HISS run on O_i point defect near the interface of a-Al2O3 on a-InGa3Zn2O8, 5.8 Å into amorphous InGa3Zn2O8 from interface 1, bonded to 1 O at charge +2 and to 1 Ga + 2 In + 1 Zn at charge -2 (remark: one site in one model; the same calculation in HSE06 missed its lab check) finished: +2/+1 CTL referenced to the VBM of amorphous InGa3Zn2O8 = 1.28 eV
HISS run on O_i point defect near the interface of a-HfO2 on a-InGa3Zn2O8, 1.0 Å into amorphous InGa3Zn2O8 from interface 2, bonded to 1 Hf + 1 In + 2 O at charge +2 and to 2 Hf + 1 In at charge -2 (remark: one site in one model; a metastable level in HSE06; the glass itself may hold the carrier; the defect moves or rebonds away from this site; the same calculation in HSE06 missed its lab check) finished: 0/-1 CTL referenced to the VBM of amorphous InGa3Zn2O8 = 3.46 eV